Computed values

crystal; space group; system; functional; remark; result
MgCd4S3Te2(100) surface; I-4m2; 4.3 Å slab; DFT-HSE06; -; "mean distance to the nearest neighbour 2.538 Å; distance between the film's outermost nuclei 3.740 Å; shortest distance between two atoms 2.452 Å"
Co3CuAl2; P3m1; (11-20) surface, 7.8 Å film; DFT-r2SCAN; -; "density of states within about 0.2 eV of the Fermi level 0.549 states/eV per atom; spin polarisation near the Fermi level -22.40 %; largest spin moment on one atom 1.898 μB"
Nb5B2P; Fmmm; substitutional C impurity at the P site, 1 out of 4; DFT-HSE06; doubtful: the average over energy may be far from the value at the Fermi level itself, and can even change the other way; density of states within about 0.4 eV of the Fermi level 0.191 states/eV per atom
As3Se4; R-3m; isolated sheet, 2 ML; HSE06+D3(BJ); -; work function 4.41 eV
Pd8AuSn2; Immm; (001) surface, 17.9 Å film; DFT-r2SCAN; -; work function 4.81 eV
Ir5Co; P2/m; -; TPSS; -; density of states within about 0.4 eV of the Fermi level 1.177 states/eV per atom
Sc8Hf2Zr(110) surface; P-1; 8.6 Å slab; DFT-PBEsol; -; work function 3.15 eV
BaGa2Al4(110) surface; Cmmm; 8.6 Å slab; vdW-DF2; doubtful: it includes the strain energy of another functional's geometry; surface energy 0.49 J/m2
Fe3Ni13; P-6m2; substitutional Co impurity at the Ni site (next to 12 Ni), 1 out of 39; DFT-PBEsol; -; "lattice constant a 4.927 Å; lattice constant c 8.030 Å; mean distance from the doped site to its 12 nearest neighbours 2.455 Å; change in volume per atom 0.045 %"
Mg2PdAl(0001) surface; P63/mmc; 8.6 Å slab; mBEEF; -; theoretical band gap 0.00 eV
ScCoTiSi2(010) surface; C2/m; 7.7 Å slab; HSE03; -; theoretical band gap 0.00 eV
FeIr2(100) surface; C2/m; 9.3 Å slab; PBEsol+DMFT; not the ground state; "largest lasting moment of a d shell in the paramagnet 1.541 μB; largest instantaneous moment of a d shell 2.283 μB; mass enhancement of the quasiparticles 2.246"
CrAl3; -; (0001) film, about 9 Å thick; DFT-r2SCAN; -; "density of states within about 0.2 eV of the Fermi level 0.516 states/eV per atom; spin polarisation near the Fermi level -21.00 %; largest spin moment on one atom 3.283 μB"
HfZrVS6; R3; neutral Hf self-interstitial, supercell of 36 atoms; HISS; -; "net spin moment of the cell 8 μB; largest spin moment on one atom 1.843 μB"
La4SnAsS2; P2/m; neutral La vacancy (next to 1 As, 3 S and 2 Sn), supercell of 32 atoms; DFT-HSE06; -; density of states within about 0.4 eV of the Fermi level 0.260 states/eV per atom
Sn2Ge9Si; P3m1; Sb substituting for Ge (site 7 of 9), 1 in 36; DFT-PBEsol; doubtful; substitution energy 0.42 eV